Relaxed structures from a DFT study of interstitial O near the interface of HfO2/SiO2 on Si0.5Ge0.5(001) strained to Si

They can include metastable forms and reference structures, such as a clean host or a free molecule. Learned potentials proposed many of the starting structures, and made any amorphous part.

A periodic cell (Ge40H4Hf33O131Si82), relaxed in r2SCAN:
290
Lattice="10.8885 0 0 0 10.8885 0 1.0953 -0.3708 38.3968" pbc="T T T"
O 2.855 2.766 0.002
O 8.322 8.14 0.048
Si 9.473 9.287 0.134
Si 4.045 3.877 0.156
Si 1.985 7.072 0.241
Si 4.05 9.455 0.224
Si 1.606 1.755 0.273
Si 7.224 6.982 0.346
Si 7.499 1.825 0.427
Si 9.134 3.637 0.432
Si 0.22 8.13 1.435
Si 2.85 0.112 1.494
Si 5.662 2.773 1.539
Ge 5.618 8.248 1.53
Si 8.497 0.065 1.568
Si 3.046 5.51 1.575
Ge 0.089 2.821 1.677
Si 8.327 5.432 1.68
Si 4.271 1.406 2.909
Si 9.779 6.816 2.935
Ge 1.557 9.54 2.885
Ge 7.034 9.627 2.941
Ge 1.571 4.223 2.977
Ge 4.335 6.864 3.03
Ge 9.768 1.343 3.109
Ge 6.946 4.113 3.064
Si 5.606 0.055 4.343
Si 2.938 2.775 4.304
Si 8.406 8.2 4.294
Si 8.377 2.763 4.419
Si 0.193 5.522 4.407
Si 2.942 8.252 4.356
Ge 0.28 -0.018 4.452
Ge 5.658 5.515 4.497
Ge 1.637 1.444 5.804
Ge 6.999 1.389 5.763
Ge 4.213 4.122 5.8
Si 9.744 4.131 5.788
Ge 1.592 6.879 5.761
Ge 7.091 6.909 5.825
Ge 9.697 9.536 5.789
Si 4.294 9.585 5.774
Si 2.979 0.059 7.192
Si 8.381 0.062 7.173
Ge 5.643 2.775 7.188
Si 11.085 2.772 7.185
Si 2.929 5.54 7.194
Si 8.424 5.489 7.197
Ge 0.21 8.202 7.214
Si 5.643 8.236 7.189
Ge 4.293 1.423 8.636
Si 9.725 1.408 8.567
Ge 1.583 4.155 8.57
Ge 7.03 4.156 8.602
Si 4.303 6.858 8.582
Ge 1.596 9.603 8.601
Ge 7.049 9.584 8.583
Ge 9.725 6.849 8.651
Si 11.034 0.032 9.962
Ge 5.713 0.074 10.034
Si 8.382 2.752 9.974
Si 2.974 2.858 9.995
Si 5.631 5.501 9.992
Si 2.983 8.226 9.973
Si 8.384 8.245 10.036
Ge 11.121 5.491 10.056
Ge 1.576 1.42 11.237
Ge 9.668 4.126 11.41
Si 4.335 4.168 11.446
Ge 1.633 6.91 11.424
Ge 7 6.856 11.398
Ge 4.339 9.568 11.41
Si 9.714 9.595 11.441
Ge 7.071 1.446 11.494
Si 2.969 0.147 12.639
Ge 11.086 2.697 12.709
Si 8.346 5.524 12.82
Si 3.024 5.573 12.82
Si 11.095 8.249 12.794
Si 8.367 0.007 12.91
Si 5.662 2.802 12.878
Ge 5.699 8.224 12.921
Ge 1.612 4.127 14.006
Ge 1.651 9.678 14.023
Si 4.287 1.368 14.159
Si 9.738 6.887 14.161
Ge 9.756 1.362 14.25
Ge 7.005 4.181 14.313
Ge 4.242 6.932 14.403
Ge 7.062 9.586 14.481
Si 10.937 5.262 15.312
Si 2.705 2.584 15.384
Si 0.58 0.293 15.47
Si 8.71 3.027 15.527
Si 3.264 8.84 15.539
Si 5.072 10.485 15.528
Si 5.918 5.84 15.654
Si 8.322 7.919 15.772
O 1.605 1.49 15.899
O 9.855 4.146 15.899
O 7.123 6.857 16.072
H 0.811 5.899 16.401
O 8.152 2.231 16.85
O 3.176 3.324 16.76
H 5.314 0.085 16.916
O 11.231 10.403 16.888
O 2.44 8.715 16.988
O 5.272 5.447 17.088
O 9.011 8.174 17.255
Si 1.333 9.549 17.862
O 6.142 3.23 18.156
Si 7.525 2.422 18.321
Si 2.663 3.487 18.29
O 1.163 4.109 18.341
O 10.474 6.24 18.348
Si 5.337 4.6 18.444
O 9.22 4.181 18.511
Si 9.883 7.726 18.558
O 11.205 8.635 18.715
O 2.164 10.444 18.911
O 2.732 2.081 19.045
O 3.812 4.416 18.967
Si 10.711 4.777 18.963
O 7.153 1.103 19.141
O 8.732 3.044 19.291
O 6.185 5.347 19.595
Si 2.127 0.851 19.876
O 9.008 7.769 19.95
O 0.579 1.234 20.207
O 6.679 9.839 20.372
Si 7.471 0.367 20.546
O 10.804 4.746 20.553
O 9.1 0.269 20.667
O 2.952 0.589 21.232
Si 6.416 5.09 21.17
Si 10.365 1.004 21.343
O 7.833 4.504 21.63
Si 9.203 7.966 21.556
O 5.256 4.098 21.751
O 6.34 6.589 21.807
Hf 5.966 8.682 21.752
O 7.04 1.088 21.922
O 10.359 8.946 21.91
O 3.227 5.714 22.013
O 10.04 2.39 22.202
Hf 9.777 4.426 22.156
O 4.075 8.192 22.192
O 9.368 6.543 22.379
O 7.869 8.478 22.429
O 2.845 3.105 22.535
Si 3.881 4.329 22.538
O 1.496 7.631 22.526
O 10.988 0.248 22.646
Si 2.97 7.14 22.719
O 5.32 10.257 22.929
Hf 3.17 0.988 23.144
O 11.315 4.775 23.484
Hf 11.554 9.208 23.469
Hf 7.619 6.553 23.618
O 2.556 9.917 23.635
Hf 6.572 0.801 23.845
O 4.92 1.938 23.922
O 1.587 1.756 24.067
O 3.851 4.572 24.193
O 6.476 4.965 24.161
Hf 10.433 1.502 24.267
O 8.401 1.935 24.297
O 8.889 4.814 24.28
O 5.875 7.587 24.281
O 3.336 7.181 24.391
Hf 1.856 3.774 24.515
Hf 4.414 9.168 24.48
O 11.449 7.8 25.017
Hf 10.442 5.992 25.073
O 8.717 7.386 25.1
O 10.634 10.57 25.059
O 6.23 10.108 25.214
Hf 7.515 3.561 25.326
Hf 5.053 5.908 25.305
O 3.73 0.297 25.387
O 11.004 3.033 25.586
O 1.389 5.442 25.806
O 6.597 1.63 25.87
Hf 4.563 2.174 26.057
O 2.729 2.965 26.233
O 5.602 3.981 26.263
Hf 2.158 7.282 26.347
O 3.726 8.738 26.384
O 6.687 6.265 26.649
O 3.771 5.99 26.833
O 8.615 9.732 26.837
O 9.796 5.967 26.941
Hf 8.305 7.553 27.1
Hf 10.53 10.389 27.119
Hf 6.836 10.616 27.076
O 1.461 0.744 27.177
O 8.005 3.731 27.219
O 1.291 9.094 27.203
Hf 3.027 10.447 27.244
O 9.929 1.421 27.365
Hf 0.943 2.684 27.49
O 4.701 0.863 27.681
O 6.505 8.795 27.885
Hf 6.513 4.887 28.206
O 9.982 7.918 28.346
O 1.956 6.877 28.405
O 7.274 1.106 28.514
O 10.395 3.888 28.528
O 2.247 3.767 28.646
Hf 8.881 2.471 28.701
O 4.913 3.641 28.779
Hf 3.391 5.445 28.821
O 8.026 6.149 28.864
Hf 9.959 5.831 29.082
O 5.236 6.362 29.174
O 2.776 9.7 29.201
O 10.625 10.309 29.202
Hf 0.839 8.487 29.308
Hf 5.61 1.853 29.532
O 0.937 1.842 29.672
O 7.308 3.449 29.724
Hf 5.783 8.3 29.715
O 5.424 10.464 29.99
O 3.74 1.484 30.224
O 11.074 6.914 30.443
Hf 2.369 2.947 30.528
O 9.287 1.861 30.596
O 2.921 5.088 30.709
O 7.398 8.185 30.697
Hf 3.622 10.341 30.849
Hf 10.909 0.468 30.912
O 9.547 4.649 31.06
O 4.417 8.447 31.21
O 0.924 9.34 31.215
O 5.86 2.491 31.562
Hf 7.938 3.227 31.718
O 1.957 0.838 31.93
O 1.066 3.669 31.973
Si 10.588 4.485 32.277
Si 7.725 8.387 32.266
O 3.51 3.359 32.402
O 7.092 4.912 32.405
O 9.184 7.824 32.535
Hf 11.177 7.848 32.472
O 9.892 0.081 32.605
O 2.408 7.192 32.583
O 7.476 9.935 32.641
Si 4.845 2.584 32.841
Hf 2.524 5.165 32.788
O 11.247 5.792 32.947
O 7.814 1.69 32.95
O 3.227 9.82 33.02
O 6.512 7.574 33.08
Si 8.418 0.232 33.249
O 4.277 1.098 33.21
Si 2.763 0.458 33.317
O 4.74 5.924 33.271
Hf 4.072 7.932 33.279
O 9.771 3.565 33.375
Si 6.391 5.921 33.42
O 5.457 3.306 34.17
O 11.216 8.71 34.257
O 1.945 0.765 34.638
O 2.452 5.191 34.75
O 7.204 5.831 34.834
O 8.273 0.058 34.874
Si 9.997 3.424 35.038
O 3.433 7.609 35.137
O 11.521 2.868 35.382
O 3.502 2.539 35.648
O 8.796 2.508 35.574
O 9.665 4.91 35.567
O 9.279 7.464 35.57
Si 5.129 2.796 35.701
Si 10.777 8.136 35.693
O 6.207 1.563 35.843
Si 1.974 1.948 35.759
Si 8.514 6.051 35.785
Si 2.46 6.448 35.767
Si 7.82 1.239 35.88
O 11.841 6.974 36.059
O 5.468 3.804 36.942
O 10.843 9.223 36.931
O 1.891 1.258 37.223
O 2.896 5.893 37.233
O 7.918 5.964 37.295
O 8.161 0.787 37.384
H 5.75 9.634 37.379
H 10.706 3.684 37.497
O 4.026 7.964 38.2

A periodic cell (Ge40H4Hf33O131Si82), relaxed in r2SCAN:
290
Lattice="10.8885 0 0 0 10.8885 0 1.0953 -0.3708 38.3968" pbc="T T T"
O 2.86 2.771 -0.003
O 8.327 8.144 0.044
Si 4.049 3.884 0.15
Si 9.477 9.291 0.129
Si 1.99 7.074 0.24
Si 4.053 9.457 0.206
Si 1.612 1.759 0.273
Si 7.231 6.985 0.346
Si 7.506 1.831 0.424
Si 9.142 3.644 0.422
Si 0.227 8.14 1.428
Si 2.86 0.117 1.482
Si 5.67 2.785 1.53
Ge 5.624 8.259 1.516
Si 8.508 0.073 1.562
Si 3.057 5.518 1.57
Ge 0.097 2.834 1.668
Si 8.339 5.438 1.673
Si 4.28 1.415 2.894
Si 9.789 6.826 2.925
Ge 1.566 9.55 2.872
Ge 7.04 9.637 2.927
Ge 1.579 4.234 2.967
Ge 4.346 6.877 3.018
Ge 9.779 1.354 3.097
Ge 6.955 4.123 3.052
Si 5.616 0.068 4.327
Si 2.948 2.786 4.289
Si 8.416 8.213 4.279
Si 2.953 8.265 4.34
Ge 0.293 -0.005 4.436
Si 8.389 2.775 4.402
Si 0.205 5.536 4.394
Ge 5.67 5.529 4.482
Ge 7.011 1.404 5.743
Ge 1.603 6.895 5.744
Ge 1.648 1.458 5.787
Ge 4.223 4.138 5.78
Si 9.755 4.145 5.768
Ge 7.102 6.923 5.808
Si 4.304 9.599 5.754
Ge 9.708 9.552 5.77
Si 2.992 0.075 7.17
Si 8.393 0.08 7.152
Si 0.208 2.79 7.163
Ge 5.66 2.794 7.163
Si 8.438 5.504 7.174
Si 2.941 5.557 7.174
Ge 0.223 8.221 7.192
Si 5.654 8.253 7.167
Si 9.736 1.43 8.543
Ge 1.593 4.173 8.546
Ge 4.309 1.442 8.603
Ge 7.045 4.174 8.579
Si 4.315 6.876 8.558
Ge 9.738 6.865 8.622
Ge 1.608 9.622 8.579
Ge 7.06 9.603 8.557
Si 11.048 0.058 9.934
Si 2.995 8.245 9.947
Ge 5.723 0.096 10.003
Si 8.396 2.772 9.954
Si 2.996 2.879 9.958
Si 5.649 5.523 9.964
Ge 11.13 5.511 10.03
Si 8.399 8.263 10
Ge 1.602 1.444 11.196
Si 4.355 4.188 11.41
Ge 9.678 4.153 11.389
Ge 1.643 6.929 11.395
Ge 7.016 6.883 11.366
Ge 4.352 9.591 11.379
Si 9.725 9.616 11.399
Ge 7.076 1.466 11.466
Si 2.982 0.168 12.607
Ge 11.126 2.733 12.663
Si 3.05 5.597 12.777
Si 8.351 5.557 12.798
Si 11.106 8.28 12.754
Si 8.37 0.015 12.868
Si 5.669 2.823 12.851
Ge 5.72 8.257 12.887
Ge 1.649 4.16 13.977
Ge 1.665 9.696 13.988
Si 4.295 1.384 14.132
Si 9.749 6.934 14.126
Ge 9.795 1.364 14.159
Ge 7.004 4.21 14.286
Ge 4.257 6.966 14.353
Ge 7.074 9.608 14.466
Si 10.982 5.329 15.256
Si 0.581 0.298 15.432
Si 2.707 2.591 15.357
Si 8.783 3.061 15.388
Si 3.271 8.858 15.509
Si 5.079 10.506 15.508
Si 5.904 5.878 15.635
O 9.894 4.201 15.794
Si 8.332 7.937 15.762
O 1.592 1.507 15.857
O 7.142 6.859 16.051
H 0.819 5.955 16.378
O 3.173 3.298 16.747
O 8.327 2.313 16.774
O 11.229 10.406 16.849
H 5.323 0.111 16.893
O 2.436 8.721 16.951
O 5.188 5.575 17.068
O 9.006 8.179 17.251
Si 1.327 9.551 17.828
O 6.48 3.564 18.015
Si 8.013 3.066 18.163
Si 2.659 3.478 18.275
O 1.167 4.142 18.314
Si 5.383 4.699 18.401
O 10.445 6.241 18.372
O 9.246 4.043 18.48
Si 9.877 7.731 18.56
O 11.202 8.641 18.689
O 3.897 4.314 18.926
Si 10.652 4.739 18.906
O 2.161 10.446 18.877
O 2.651 2.088 19.064
O 7.071 1.117 19.344
O 8.111 2.153 19.511
O 6.094 5.471 19.628
Si 2.079 0.829 19.872
O 9 7.785 19.953
O 11.402 1.15 20.199
O 6.587 9.786 20.418
O 10.744 4.679 20.508
O 9.086 0.068 20.736
Si 7.465 0.24 20.681
O 2.901 0.562 21.232
Si 6.405 5.078 21.166
Si 10.322 0.908 21.357
O 7.835 4.432 21.497
Si 9.183 7.931 21.566
O 5.261 4.072 21.757
Hf 5.924 8.629 21.832
O 6.359 6.546 21.87
O 3.204 5.659 22.033
O 10.365 8.867 21.953
O 7.116 0.945 22.077
Hf 9.752 4.375 22.127
O 4.036 8.128 22.146
O 9.985 2.315 22.186
O 9.32 6.485 22.363
O 2.862 3.051 22.547
Si 3.886 4.285 22.548
O 7.864 8.456 22.452
O 1.471 7.563 22.581
O 10.979 0.193 22.666
Si 2.953 7.09 22.734
O 5.25 10.233 22.996
Hf 3.176 0.933 23.141
O 11.291 4.701 23.479
Hf 11.541 9.161 23.506
Hf 7.619 6.54 23.659
O 2.546 9.869 23.662
Hf 6.556 0.732 23.953
O 4.913 1.896 23.973
O 1.587 1.704 24.069
O 3.846 4.533 24.203
O 6.468 4.94 24.166
Hf 10.422 1.465 24.265
O 8.869 4.789 24.288
O 5.856 7.577 24.279
O 8.394 1.908 24.36
O 3.337 7.151 24.408
Hf 1.85 3.722 24.509
Hf 4.381 9.141 24.549
Hf 10.44 5.941 25.083
O 8.731 7.373 25.121
O 11.438 7.758 25.057
O 10.617 10.541 25.082
Hf 7.506 3.533 25.341
Hf 5.039 5.873 25.309
O 6.215 10.042 25.286
O 3.722 0.242 25.434
O 11.001 2.987 25.592
O 1.388 5.396 25.8
O 6.587 1.584 25.935
Hf 4.549 2.142 26.092
O 2.715 2.927 26.243
O 5.592 3.948 26.27
Hf 2.142 7.236 26.374
O 3.708 8.688 26.442
O 6.685 6.232 26.643
O 3.763 5.947 26.846
O 8.601 9.71 26.876
O 9.795 5.926 26.95
Hf 8.302 7.524 27.117
Hf 10.519 10.364 27.141
Hf 6.817 10.576 27.146
O 1.452 0.711 27.204
O 7.999 3.7 27.235
O 1.276 9.062 27.232
Hf 3.011 10.411 27.287
O 9.926 1.395 27.396
Hf 0.932 2.652 27.498
O 4.688 0.828 27.72
O 6.51 8.735 27.916
Hf 6.506 4.857 28.209
O 1.936 6.829 28.422
O 9.973 7.88 28.361
O 10.394 3.86 28.544
O 7.275 1.073 28.564
Hf 8.876 2.448 28.725
O 2.244 3.722 28.662
O 4.906 3.601 28.776
Hf 3.38 5.402 28.834
O 8.017 6.118 28.869
Hf 9.952 5.8 29.095
O 5.227 6.317 29.189
O 2.755 9.663 29.238
O 10.607 10.273 29.225
Hf 11.713 8.456 29.33
Hf 5.602 1.833 29.55
O 0.926 1.805 29.693
O 7.296 3.429 29.739
Hf 5.78 8.248 29.741
O 5.42 10.411 29.994
O 3.739 1.449 30.25
Hf 2.357 2.906 30.547
O 11.062 6.881 30.461
O 9.28 1.842 30.62
O 2.917 5.048 30.724
O 7.396 8.139 30.722
Hf 10.898 0.436 30.933
Hf 3.627 10.305 30.87
O 9.536 4.626 31.066
O 4.41 8.405 31.229
O 0.9 9.309 31.237
O 5.847 2.473 31.574
Hf 7.926 3.203 31.734
O 1.949 0.806 31.946
O 1.052 3.639 31.983
Si 10.575 4.457 32.283
Si 7.716 8.357 32.291
O 3.491 3.323 32.426
O 7.084 4.893 32.416
Hf 11.166 7.815 32.489
O 9.878 0.06 32.626
O 2.398 7.16 32.596
O 9.174 7.794 32.567
O 7.465 9.907 32.653
Hf 2.51 5.133 32.802
Si 4.833 2.556 32.854
O 7.792 1.663 32.962
O 11.236 5.759 32.961
O 3.224 9.79 33.034
O 6.498 7.55 33.104
O 4.275 1.067 33.221
Si 8.402 0.208 33.263
Si 2.759 0.428 33.33
O 4.731 5.893 33.288
Hf 4.064 7.899 33.295
O 9.753 3.539 33.378
Si 6.381 5.894 33.436
O 5.454 3.284 34.174
O 11.219 8.69 34.265
O 1.943 0.74 34.652
O 2.438 5.169 34.765
O 7.199 5.805 34.846
O 8.254 0.037 34.887
Si 9.986 3.403 35.041
O 3.42 7.587 35.15
O 11.512 2.845 35.379
O 3.494 2.528 35.649
O 8.784 2.49 35.578
O 9.661 4.892 35.567
O 9.275 7.449 35.573
Si 5.121 2.784 35.708
Si 10.773 8.121 35.7
Si 1.968 1.933 35.762
Si 8.512 6.034 35.79
Si 2.447 6.427 35.779
Si 7.807 1.222 35.89
O 6.195 1.549 35.859
O 11.83 6.955 36.075
O 5.465 3.807 36.934
O 10.843 9.222 36.925
O 1.889 1.252 37.229
O 2.89 5.879 37.244
O 7.922 5.953 37.301
O 8.157 0.776 37.392
H 5.749 9.633 37.357
H 10.716 3.693 37.487
O 4.03 7.963 38.187

A periodic cell (Ge40H4Hf33O131Si82, charge -2), relaxed in r2SCAN:
290
Lattice="10.8885 0 0 0 10.8885 0 1.0953 -0.3708 38.3968" pbc="T T T"
O 2.853 2.835 0.043
O 8.317 8.199 0.05
Si 9.472 9.344 0.128
Si 4.048 3.942 0.18
Si 1.988 7.132 0.249
Si 4.053 9.516 0.249
Si 1.608 1.823 0.331
Si 7.498 1.877 0.436
Si 7.21 7.05 0.353
Si 9.14 3.697 0.456
Si 0.227 8.203 1.444
Si 2.862 0.177 1.527
Si 8.514 0.131 1.585
Si 5.673 2.844 1.559
Si 3.057 5.585 1.599
Ge 5.627 8.323 1.565
Ge 0.093 2.902 1.726
Si 8.329 5.504 1.686
Si 4.287 1.48 2.936
Si 9.786 6.893 2.948
Ge 1.566 9.608 2.91
Ge 1.586 4.306 3.018
Ge 7.051 9.704 2.973
Ge 9.773 1.414 3.147
Ge 6.957 4.19 3.082
Ge 4.346 6.937 3.065
Si 2.963 2.856 4.339
Si 8.432 8.281 4.326
Si 5.629 0.143 4.378
Si 0.207 5.619 4.438
Si 2.959 8.335 4.391
Ge 0.305 0.06 4.486
Si 8.386 2.851 4.452
Ge 5.684 5.593 4.531
Ge 1.666 1.526 5.843
Ge 7.015 1.483 5.808
Ge 4.245 4.199 5.84
Si 9.756 4.231 5.818
Ge 1.609 6.973 5.804
Ge 9.727 9.616 5.829
Si 4.316 9.674 5.809
Ge 7.119 6.992 5.863
Si 3.018 0.152 7.247
Si 8.417 0.158 7.203
Si 0.216 2.871 7.201
Si 2.961 5.629 7.221
Si 5.679 8.335 7.221
Ge 5.67 2.865 7.258
Si 8.459 5.594 7.259
Ge 0.245 8.301 7.277
Si 9.759 1.515 8.595
Ge 1.607 4.243 8.582
Si 4.341 6.951 8.604
Ge 7.099 9.68 8.615
Ge 4.329 1.502 8.719
Ge 7.07 4.251 8.665
Ge 9.767 6.96 8.733
Ge 1.633 9.709 8.672
Si 11.07 0.174 10.018
Si 8.438 2.844 10.034
Si 2.974 2.96 10.033
Si 5.665 5.618 10.034
Si 3.039 8.313 10.016
Ge 5.801 0.162 10.102
Ge 0.289 5.569 10.102
Si 8.436 8.395 10.116
Ge 1.576 1.558 11.344
Si 4.338 4.272 11.45
Ge 7.068 6.958 11.433
Ge 9.72 4.229 11.473
Ge 1.684 7 11.468
Ge 4.422 9.633 11.453
Si 9.746 9.812 11.54
Ge 7.127 1.567 11.584
Si 3.047 0.244 12.628
Si 11.145 8.398 12.769
Ge 11.09 2.832 12.883
Si 5.714 2.991 12.872
Si 8.353 5.579 12.865
Si 3.086 5.663 12.885
Ge 5.797 8.295 12.998
Si 8.462 0.252 13.141
Ge 1.796 9.713 13.99
Si 4.388 1.466 14.104
Ge 1.676 4.239 14.136
Si 9.776 7.045 14.086
Ge 7.293 4.001 14.337
Ge 4.431 6.883 14.485
Ge 9.877 1.606 14.648
Ge 7.162 9.679 14.576
Si 11.031 5.573 15.314
Si 2.833 2.612 15.4
Si 0.75 0.295 15.483
Si 3.439 8.842 15.477
Si 5.142 10.587 15.518
Si 6.195 5.677 15.639
Si 8.428 7.957 15.838
O 9.79 4.651 15.92
O 1.817 1.454 15.98
O 7.23 6.884 16.04
H 0.889 6.319 16.356
Si 9.615 3.165 16.573
O 3.442 3.396 16.697
O 11.319 10.258 16.803
H 5.3 0.203 16.913
O 2.624 8.666 16.913
O 5.761 5.163 17.127
O 8.222 2.851 17.334
O 9.111 8.095 17.35
Si 1.457 9.422 17.753
O 10.624 3.274 17.876
Si 2.928 3.681 18.206
O 1.725 4.745 18.276
O 10.258 5.939 18.345
Si 5.621 4.588 18.599
Si 10.05 7.528 18.569
O 0.568 8.336 18.556
Si 11.078 4.589 18.736
O 2.206 10.47 18.717
O 2.628 2.249 18.86
Si 7.775 2.581 18.881
O 6.257 3.143 18.863
O 4.079 4.46 19.001
O 7.616 0.994 19.122
Si 2.152 0.92 19.613
O 6.286 5.564 19.732
O 0.601 1.203 20.03
O 8.665 3.235 20.046
O 9.439 7.682 20.083
O 6.868 9.655 20.19
O 10.995 4.466 20.344
Si 7.708 0.124 20.476
O 9.316 -0.093 20.746
O 3.084 0.649 20.897
O 3.95 8.055 21.202
Si 10.569 0.772 21.268
Si 6.221 5.124 21.292
Hf 5.863 8.504 21.419
O 5.123 3.976 21.664
Hf 9.64 4.072 21.662
Si 9.319 7.737 21.698
O 7.151 0.838 21.824
O 3.016 5.623 21.766
O 7.679 4.801 21.918
O 5.813 6.456 22.112
O 7.744 7.91 22.128
O 10.082 2.062 22.187
Si 3.047 7.188 22.234
O 1.559 7.782 22.276
O 0.664 0.063 22.366
O 2.671 3.05 22.386
Si 3.697 4.292 22.363
O 9.634 6.3 22.483
O 10.046 8.884 22.502
Hf 2.893 0.904 22.815
O 5.417 9.85 22.781
O 11.017 4.303 23.337
Hf 0.822 9.153 23.49
Hf 7.504 6.335 23.57
Hf 6.516 0.676 23.691
O 2.797 9.947 23.705
O 4.621 1.533 23.826
O 3.616 7.242 23.81
O 3.702 4.52 24.022
O 1.511 1.646 24.061
O 8.306 1.891 24.236
O 6.29 4.783 24.193
Hf 10.356 1.485 24.295
Hf 1.756 3.66 24.367
O 8.705 4.753 24.489
Hf 4.594 9.059 24.536
O 5.956 7.439 24.587
Hf 10.388 5.894 24.651
O 8.729 7.291 24.932
O 11.441 7.757 24.94
O 6.606 10.013 24.952
O 10.549 10.545 25.092
Hf 4.89 5.8 25.227
Hf 7.391 3.469 25.333
O 1.337 5.384 25.409
O 10.922 2.849 25.641
O 6.435 1.575 25.712
O 4.367 -0.139 25.82
Hf 4.419 2.086 26.004
O 2.619 2.937 26.125
O 3.389 8.443 26.145
O 5.428 3.865 26.314
Hf 1.881 7.104 26.4
O 9.99 5.955 26.738
O 6.662 6.173 26.695
O 3.577 5.899 26.779
Hf 6.497 -0.217 26.903
Hf 8.414 7.306 26.897
O 8.292 9.491 27.013
Hf 10.275 10.102 27.133
O 1.754 0.628 27.23
O 7.902 3.615 27.238
O 1.237 9.02 27.279
Hf 3.131 10.115 27.342
O 9.957 1.188 27.433
Hf 0.992 2.453 27.47
O 4.637 1.168 27.798
O 5.399 9.293 27.851
O 10.016 7.948 28.163
Hf 6.537 4.874 28.263
O 7.207 1.024 28.416
O 1.622 6.592 28.378
O 10.383 3.761 28.464
Hf 8.84 2.35 28.642
O 2.247 3.646 28.613
Hf 3.406 5.334 28.793
O 8.212 6.01 28.756
Hf 10.172 5.752 28.876
O 4.883 3.812 28.972
O 5.174 6.468 29.116
O 10.571 10.224 29.231
Hf 11.693 8.466 29.326
O 2.834 9.487 29.298
Hf 5.57 1.806 29.544
O 0.902 1.772 29.719
O 7.283 3.346 29.718
Hf 5.547 8.423 29.674
O 5.346 -0.269 30.212
O 3.662 1.516 30.292
O 10.953 6.935 30.425
Hf 2.301 2.949 30.536
O 7.276 8.324 30.526
O 9.217 1.758 30.562
O 2.758 5.122 30.663
Hf 10.835 0.432 30.92
Hf 3.509 10.41 30.941
O 9.551 4.535 31.067
O 0.928 9.341 31.236
O 4.375 8.503 31.276
O 5.837 2.497 31.607
Hf 7.912 3.212 31.687
O 1.894 0.838 32.009
O 1.053 3.648 32.053
Si 7.651 8.452 32.102
Si 10.559 4.455 32.305
O 3.512 3.438 32.374
O 7.077 4.915 32.387
Hf 11.098 7.847 32.44
O 9.117 7.9 32.386
O 2.369 7.217 32.59
O 7.426 9.975 32.593
O 9.862 0.068 32.652
Hf 2.48 5.19 32.772
Si 4.812 2.631 32.857
O 11.196 5.804 32.925
O 7.821 1.718 32.976
O 6.503 7.59 32.96
O 3.207 9.864 33.096
Si 8.374 0.239 33.256
O 4.199 1.176 33.281
O 4.729 5.964 33.273
Hf 4.031 7.95 33.29
Si 2.71 0.495 33.394
O 9.763 3.578 33.443
Si 6.386 5.961 33.37
O 5.415 3.351 34.197
O 11.16 8.704 34.236
O 1.901 0.793 34.724
O 2.414 5.23 34.746
O 7.179 5.9 34.805
O 8.191 0.065 34.885
Si 9.967 3.451 35.089
O 3.396 7.645 35.159
O 11.496 2.913 35.457
O 8.782 2.509 35.617
O 9.602 4.932 35.621
O 9.247 7.497 35.571
O 3.47 2.59 35.702
Si 5.099 2.844 35.726
Si 10.747 8.16 35.687
Si 1.946 1.994 35.824
Si 8.465 6.095 35.791
Si 2.427 6.479 35.773
Si 7.782 1.254 35.901
O 6.174 1.606 35.877
O 11.805 6.999 36.072
O 10.827 9.263 36.917
O 5.453 3.858 36.961
O 2.877 5.945 37.247
O 1.878 1.31 37.292
O 7.861 6.048 37.302
O 8.131 0.809 37.41
H 5.755 9.696 37.404
H 10.732 3.75 37.531
O 4.04 8.018 38.209
